Simulation summary

| crystal | symmetry | system | method | remark | result |
|---|---|---|---|---|---|
| diamond cubic Si | Fd-3m | interstitial H, in its lowest form at each charge | HSE06 | - | lowest principal value of the elastic dipole (positive if it expands the crystal) (charge -1, Fermi level at the valence band top) -1.3 eV; middle principal value of the elastic dipole (positive if it expands the crystal) (charge -1, Fermi level at the valence band top) 0.8 eV; highest principal value of the elastic dipole (positive if it expands the crystal) (charge -1, Fermi level at the valence band top) 0.8 eV |
| bromellite (beryllium oxide) | - | H-H pair (Hᵢ–Hᵢ), global-minimum configuration found for each charge state | r2SCAN | the pair may not be bound; not checked against measurements | lowest principal value of the elastic dipole (positive if it expands the crystal) (charge +2, Fermi level at the valence band top) 5.9 eV; middle principal value of the elastic dipole (positive if it expands the crystal) (charge +2, Fermi level at the valence band top) 8.0 eV; highest principal value of the elastic dipole (positive if it expands the crystal) (charge +2, Fermi level at the valence band top) 24.1 eV |
| monoclinic zirconia | P2₁/c | vacancy-F pair (V_Zr–F_O), global-minimum configuration found for each charge state | r2SCAN | not checked against measurements | lowest principal value of the elastic dipole (positive if it expands the crystal) (charge -3, Fermi level at the valence band top) 3.5 eV; middle principal value of the elastic dipole (positive if it expands the crystal) (charge -3, Fermi level at the valence band top) 4.1 eV; highest principal value of the elastic dipole (positive if it expands the crystal) (charge -3, Fermi level at the valence band top) 16.3 eV |
| m-hafnium oxide | - | N-N pair (Nᵢ–Nᵢ), global-minimum configuration found for each charge state | r2SCAN | not checked against measurements | lowest principal value of the elastic dipole (positive if it expands the crystal) (charge 0) 10.1 eV; middle principal value of the elastic dipole (positive if it expands the crystal) (charge 0) 14.6 eV; highest principal value of the elastic dipole (positive if it expands the crystal) (charge 0) 18.8 eV |
| α-quartz SiO2 | P3221 | interstitial F, in the lowest form on its migration path | r2SCAN | a rival form or path lies close; not checked against measurements | lowest principal value of the elastic dipole (positive if it expands the crystal) (charge -1, Fermi level at the valence band top) -0.5 eV; middle principal value of the elastic dipole (positive if it expands the crystal) (charge -1, Fermi level at the valence band top) 6.8 eV; highest principal value of the elastic dipole (positive if it expands the crystal) (charge -1, Fermi level at the valence band top) 9.7 eV |
| 4H-silicon carbide | - | H-B pair (Hᵢ–B_C), global-minimum configuration found for each charge state | HSE06 | not checked against measurements | lowest principal value of the elastic dipole (positive if it expands the crystal) (charge 0) 5.5 eV; middle principal value of the elastic dipole (positive if it expands the crystal) (charge 0) 10.3 eV; highest principal value of the elastic dipole (positive if it expands the crystal) (charge 0) 11.3 eV |
| Al | Fm-3m | Pd on Al's site next to a vacancy of Al, in the lowest form on its migration path | PBEsol | a rival form or path lies close; this method missed its lab check | lowest principal value of the elastic dipole (positive if it expands the crystal) -6.9 eV; middle principal value of the elastic dipole (positive if it expands the crystal) -4.9 eV; highest principal value of the elastic dipole (positive if it expands the crystal) -4.7 eV |
| CuAu-type InGaAs₂ | - | Ru-on-Ga substitution, ordered alloy, lowest-energy configuration for each charge state | r2SCAN | not checked against measurements | lowest principal value of the elastic dipole (positive if it expands the crystal) (charge +1, Fermi level at the valence band top) -2.6 eV; middle principal value of the elastic dipole (positive if it expands the crystal) (charge +1, Fermi level at the valence band top) -0.4 eV; highest principal value of the elastic dipole (positive if it expands the crystal) (charge +1, Fermi level at the valence band top) -0.4 eV |